Formula, Case, Method, Remark, Result
Sc-substituted polar orthorhombic ZrO2 with Sc on 6.25% of cation sites and 1.56% of the O sites vacant to compensate it, "(001) film with εxx = εyy = +1% in the film plane, one Zr30Sc2O63 SQS supercell, all polar units switched together via the tetragonal phase", PBEsol, not checked against measurements, "polarisation switching barrier 33.9 meV per formula unit; energy of the switched state relative to the initial state, with the dopant sites unchanged 4.3 meV per formula unit; switched charge density along c divided by two (Ps) 47.1 μC/cm²"
"AlN (wurtzite), B content 25% of all cation sites, B in alternate (0001) layers only", "no applied stress, Al36B12N48 supercell, polarity inversion in 48 f.u. via the lowest-energy unconstrained route found", r2SCAN+rVV10, not checked against measurements, polarisation switching barrier 69.5 meV per formula unit
"Al0.67Sc0.33N (wurtzite), Lu content 2.08% of cation sites", "zero stress, one Al31Sc16LuN48 SQS supercell, coherent switching path through the planar layered-hexagonal structure", r2SCAN+rVV10, not checked against measurements, "polarisation switching barrier 80.2 meV per formula unit; energy of the switched state relative to the initial state, with the dopant sites unchanged 2.8 meV per formula unit; switched charge density along c divided by two (Ps) 108.8 μC/cm²"
Y-substituted polar orthorhombic Hf0.5Zr0.5O2 with Y on 6.25% of cation sites and 1.56% of the O sites vacant to compensate it, "no applied stress, Hf15Zr15Y2O63 quasirandom supercell (one configuration), homogeneous reversal via polar-spacer layer interchange", HSE06 on r2SCAN+rVV10 geometries, not checked against measurements, polarisation switching barrier 46.0 meV per formula unit
polar orthorhombic (Pca21) ZrO2 with Gd on 6.25% of the cation sites and compensating vacancies on 1.56% of the O sites, "(111) film at 0% biaxial strain, one quasi-random Zr30Gd2O63 cell, uniform polarization reversal through the tetragonal structure", LDA, not checked against measurements, "polarisation switching barrier 26.7 meV per formula unit; energy of the switched state relative to the initial state, with the dopant sites unchanged 15.3 meV per formula unit; switched charge density along c divided by two (Ps) 49.5 μC/cm²"
polar orthorhombic (Pca21) Hf0.5Zr0.5O2 with Sb on 6.25% of the cation sites and compensating vacancies on 1.56% of the O sites, "stress-free, one quasi-random Hf15Zr15Sb2O63 cell, uniform polarization reversal with oxygen crossing the cation planes, through Pbcm", LDA, not checked against measurements, "polarisation switching barrier 143.4 meV per formula unit; energy of the switched state relative to the initial state, with the dopant sites unchanged 1.0 meV per formula unit; switched charge density along c divided by two (Ps) 68.3 μC/cm²"
Zn-doped wurtzite AlN with 12.5% cation substitution and compensating N vacancies on 4.17% of N sites, "zero stress, one Al42Zn6N46 SQS supercell, coherent switching path through the planar layered-hexagonal structure", PBEsol, not checked against measurements, "polarisation switching barrier 179.2 meV per formula unit; energy of the switched state relative to the initial state, with the dopant sites unchanged 19.7 meV per formula unit"
polar orthorhombic (Pca21) ZrO2 with Mn on 9.38% of the cation sites and compensating vacancies on 4.69% of the O sites, "stress-free, one quasi-random Zr29Mn3O61 cell, lowest unconstrained path found for polarization reversal in 32 formula units", r2SCAN+rVV10, not checked against measurements; a more distorted form of the stress-free polar phase is lower; its saddle is one of uniform reversal, polarisation switching barrier 12.2 meV per formula unit
polar Pca2₁ phase of Hf0.5Zr0.5O2 with 6.25 cat.% Ge, "(001) film, in-plane biaxial strain 0%, a single quasi-random Hf15Zr15Ge2O64 configuration, best (lowest) unconstrained path found for reversing P in 32 f.u.", PBEsol, not checked against measurements, polarisation switching barrier 20.4 meV per formula unit
wurtzite AlN with 12.5% Zn and 12.5% Ti on the cation sublattice, "zero stress, one Al36Zn6Ti6N48 SQS supercell, coherent switching path through the planar layered-hexagonal structure", HSE06 on r2SCAN+rVV10 geometries, not checked against measurements, polarisation switching barrier 158.5 meV per formula unit
Y-substituted polar orthorhombic ZrO2 with Y on 6.25% of cation sites and 1.56% of the O sites vacant to compensate it, "(001) film with εxx = εyy = 0% in the film plane, one Zr30Y2O63 SQS supercell, all polar units switched together via the tetragonal phase", r2SCAN, not checked against measurements, "polarisation switching barrier 31.7 meV per formula unit; energy of the switched state relative to the initial state, with the dopant sites unchanged 14.2 meV per formula unit; switched charge density along c divided by two (Ps) 46.2 μC/cm²"
polar Pca2₁ phase of Hf0.5Zr0.5O2 with 25 cat.% Ti, "0 GPa, one Hf12Zr12Ti8O64 quasirandom supercell, lowest of the unconstrained ferroelectric switching paths found, 32 formula units", r2SCAN+rVV10, not checked against measurements; the saddle is unconfirmed, polarisation switching barrier 9.4 meV per formula unit